First-principles data

| crystal | space group | system | method | result |
|---|---|---|---|---|
| Mg₅Zn | P4/mmm, No. 123 | neutral hydrogen interstitial, 54-atom simulation cell | GGA-PBEsol | average DOS within approximately ±0.4 eV of the Fermi level 0.392 states/eV per atom |
| Ti3S | Cmcm | (110) surface, 9.4 Å film | HSE | average DOS within approximately ±0.2 eV of the Fermi level 0.448 states/eV per atom |